Simulation summary

At the r2SCAN+rVV10 shifted to the HSE06 gap level, C21H40N8O11 (P1) shows a n (λ = 589 nm, E at 36° to b) of 1.59, a n(589 nm) at 32° from the a axis of 1.61 and a refractive index at 589 nm at 45° to the c axis of 1.65.
According to r2SCAN+rVV10 shifted to the HSE06 gap, AlAuTe2 (Ibam, #72) has a refractive index along the a axis at 589 nm of 3.46, a refractive index along the b axis at 589 nm of 3.11 and a nc(589 nm) of 3.28.
At the r2SCAN+rVV10 shifted to the HSE06 gap level, BaPbGeS4 (P21/m) shows a refractive index along the b axis at 589 nm of 2.56, a n(589 nm) at 35° from the a axis of 2.62 and a refractive index at 589 nm at 17° to the c axis of 2.64.
At the r2SCAN+rVV10 shifted to the HSE06 gap level, C17H17BrClNO3 (P-1, #2) shows a n(589 nm) at 20° from the a axis of 1.77, a refractive index at 589 nm at 30° to the c axis of 1.78 and a n (λ = 589 nm, E at 50° to b) of 1.83.
According to r2SCAN+rVV10 shifted to the HSE06 gap, RbKFe2S4 (C2) has a refractive index along the b axis at 589 nm of 2.32, a RI at 589 nm (almost normal to the bc plane) of 2.39 and a refractive index at 589 nm at 5° to the c axis of 2.72.
At the r2SCAN shifted to the HSE06 gap level, O12P4Sb (P2_1, #4) shows a refractive index along the b axis at 589 nm of 1.33, a refractive index at 589 nm at 44° to the c axis of 1.45 and a n(589 nm) at 43° from the a axis of 1.47.
According to r2SCAN+U shifted to the HSE06 gap, Cr2LaO8Sr3 (Amm2, #38) has a refractive index along the a axis at 589 nm of 1.76, a refractive index along the b axis at 589 nm of 1.76 and a nc(589 nm) of 2.16.
According to r2SCAN+rVV10 shifted to the HSE06 gap, AgCeCsSe3 (P2_1/m, #11) has a refractive index at 589 nm at 31° to the c axis of 2.54, a n(589 nm) at 52° from the a axis of 3.12 and a refractive index along the b axis at 589 nm of 3.10.
According to r2SCAN shifted to the HSE06 gap, AgCrZrSe4 (Imma) has a refractive index along the a axis at 589 nm of 3.38, a refractive index along the b axis at 589 nm of 3.61 and a nc(589 nm) of 3.82.
According to r2SCAN+rVV10 shifted to the HSE06 gap, BaGeSe2 (Pmc2_1, #26) has a refractive index along the a axis at 589 nm of 3.56, a refractive index along the b axis at 589 nm of 2.74 and a nc(589 nm) of 2.93.
At the r2SCAN shifted to the HSE06 gap level, Y4Si3S12 (R3c) shows a refractive index for 589 nm light polarised normal to the c axis of 2.60 and a nc(589 nm) of 2.61.
At the r2SCAN+U shifted to the HSE06 gap level, orthorhombic GdMnO3 shows a refractive index along the a axis at 589 nm of 2.45, a refractive index along the b axis at 589 nm of 2.35 and a nc(589 nm) of 2.55.
According to r2SCAN+rVV10 shifted to the HSE06 gap, C20H16 (P-1, #2) has a n(589 nm) at 27° from the a axis of 1.80, a n (λ = 589 nm, E at 42° to b) of 1.89 and a refractive index at 589 nm at 27° to the c axis of 2.18.
At the r2SCAN+rVV10 shifted to the HSE06 gap level, C10H10F6N2Ti (Ibam, #72) shows a refractive index along the a axis at 589 nm of 1.61, a refractive index along the b axis at 589 nm of 1.97 and a nc(589 nm) of 1.85.
At the r2SCAN+U+rVV10 shifted to the HSE06 gap level, AgCl4CsMn (P2_1/m, #11) shows a refractive index along the b axis at 589 nm of 1.76, a refractive index at 589 nm at 37° to the c axis of 1.77 and a n(589 nm) at 51° from the a axis of 1.80.
At the r2SCAN shifted to the HSE06 gap level, SrPd2P3 (P21/c) shows a refractive index at 589 nm at 32° to the c axis of 3.13, a n(589 nm) at 47° from the a axis of 3.80 and a refractive index along the b axis at 589 nm of 4.13.
At the r2SCAN shifted to the HSE06 gap level, O6RuSrV (P3, #143) shows a refractive index for 589 nm light polarised normal to the c axis of 2.67 and a nc(589 nm) of 2.16.
In the lab, Lu2O3 (C, Ia-3) shows a refractive index of 1.927 (at 589 nm). In the lab, Lu2O3 (Ia-3) shows a refractive index of 1.91 (ceramic). According to r2SCAN shifted to the HSE06 gap, Lu2O3 (R-3c) has a refractive index for 589 nm light polarised normal to the c axis of 1.99 and a nc(589 nm) of 1.94.
According to r2SCAN shifted to the HSE06 gap, TlInCr2O8 (P-3m1) has a refractive index for 589 nm light polarised normal to the c axis of 2.12 and a nc(589 nm) of 2.13.
According to r2SCAN+U shifted to the HSE06 gap, Cr2O7Y2 (I4_1/a, #88) has a refractive index for 589 nm light polarised normal to the c axis of 2.90 and a nc(589 nm) of 2.88.
According to r2SCAN shifted to the HSE06 gap, Ba3ClN5OSi3 (Cc, #9) has a refractive index along the b axis at 589 nm of 2.04, a RI at 589 nm (almost normal to the bc plane) of 2.05 and a refractive index at 589 nm at 4° to the c axis of 2.08.
According to r2SCAN+rVV10 shifted to the HSE06 gap, AuSb2H4F16 (P-1) has a n (λ = 589 nm, E at 18° to b) of 1.46, a n(589 nm) at 24° from the a axis of 1.50 and a refractive index at 589 nm at 28° to the c axis of 1.52.
According to r2SCAN+U shifted to the HSE06 gap, NiO2Te (P1, #1) has a n (λ = 589 nm, E at 46° to b) of 2.34, a refractive index at 589 nm at 34° to the c axis of 2.50 and a n(589 nm) at 44° from the a axis of 2.56.
At the r2SCAN+rVV10 shifted to the HSE06 gap level, AsHg3I3 (Pm, #6) shows a refractive index along the b axis at 589 nm of 2.98, a refractive index at 589 nm at 50° to the c axis of 3.07 and a n(589 nm) at 39° from the a axis of 3.13.